Task: estimate the r²SCAN+U result for CrRh3O6 [Pc].
Answer: magnetization M 0.0 μ_B/atom

Q: What does DFT (r2SCAN) give for Ca2YSe [P4/nmm]?
A: The average volume per atom is 34 A^3/atom.

Task: estimate the DFT (r2SCAN) result for Nb3Fe2CoC [Fd-3m].
Answer: formation energy per atom -0.3 eV per atom

Task: estimate the r²SCAN+rVV10 result for the (10-12) face of NiAs-type chromium monoselenide.
Answer: surface energy γ 0.7 J/m²

Task: estimate the hybrid DFT (HSE06) result for Cs6BeGe8 [Fmm2].
Answer: computed E_g (direct) 1.48 eV, computed band gap including spin-orbit coupling 1.43 eV, volumetric mass density 4.22 g/cm^3 and energy relative to the most stable decomposition products 11 meV per atom

Task: estimate the DFT (r2SCAN) result for Zr4C3 [P2/c].
Answer: formation energy per atom -0.9 eV per atom

Q: What does r²SCAN+U give for titanite-type MnSi2O5?
A: The computed VBM–CBM gap is 4.3 eV.

Q: What does r²SCAN+D4 give for WMoS8 [P1]?
A: The formation energy per atom is -0.6 eV per atom.

Task: estimate the r²SCAN+rVV10 result for Y2ZrGeSe6 [P-1].
Answer: average volume per atom 24 A^3/atom

Q: What does DFT (r2SCAN) give for Cu2GaGe [Pmmn]?
A: The average volume per atom is 15 A^3/atom.

Q: What does DFT (r2SCAN) give for Ba3Ru2P4 [P2_1]?
A: The average volume per atom is 26 A^3/atom.

Task: estimate the DFT (r2SCAN) result for TaFeAl2 [P3m1].
Answer: average volume per atom 15 A^3/atom

Task: estimate the DFT (r2SCAN) result for YIn4N5 [R3m].
Answer: computed VBM–CBM gap 0.0 eV

Q: What does DFT (r2SCAN) give for Rb3IrO4 [I4/mmm]?
A: The elastic shear modulus is 19 GPa and the Young modulus is 49 GPa.

Task: estimate the DFT (r2SCAN) result for the (11-20) face of Fe2Co4AlGe [R-3m].
Answer: WF 4.7 eV

Task: estimate the DFT (r2SCAN) result for Fe2Ni [I4/mmm].
Answer: average volume per atom 12 A^3/atom

Q: What does r²SCAN+rVV10 give for Ti2Ni3Bi3 [P-31m]?
A: The average volume per atom is 19 A^3/atom.

Q: What does DFT (r2SCAN) give for K2Ba6Cr2ZrTiRu4O24 [C2/m]?
A: The magnetisation μ₀M with spins free to rotate is 0.08 T and the resultant moment per magnetic site with spin orientations relaxed is 0.58 Bohr magnetons.

Task: estimate the DFT (r2SCAN) result for Y2ZnGeO6 [P2_1/c].
Answer: average volume per atom 11 A^3/atom

Task: estimate the DFT (r2SCAN) result for BiTi3N3 [P4/nmm] (no spin).
Answer: average volume per atom 14 A^3/atom

Task: estimate the r²SCAN+U result for Zn5Fe18O32 [I-4].
Answer: elastic shear modulus 71 GPa and Young modulus 185 GPa

Task: estimate the r²SCAN+rVV10 result for Ho2CrO2S4 [P-1] (remark: 4f moments left out; the magnetic order is undecided).
Answer: magnetization M 0.3 μ_B/atom

Task: estimate the r²SCAN+rVV10 result for InSi2Sb [Cc].
Answer: computed VBM–CBM gap 0.4 eV

Q: What does DFT (r2SCAN) give for the (105) face of KCo2S2 [I4/mmm]?
A: The surface energy γ is 0.5 J/m².